Crystal & Symmetry & Case & Functional & Ionization energy [eV] \\
\hline
rhombohedral GaAlO3 & R3c, #161 & (11-20) face, 7.3 Å thin film & HSE06@PBE & 8.4 \\